DFT results

Calculations on CeIr3 [R-3m] (+1.6% uniaxial strain along [11-20], other dimensions held) with DFT (r2SCAN) yield a density of electronic states g(E) within roughly 0.4 eV on either side of the Fermi level of 1.462 states/eV per atom, an elastic strain energy of 4.576 meV/atom and an applied uniaxial stress (σ > 0 for tension) of 5.369 GPa.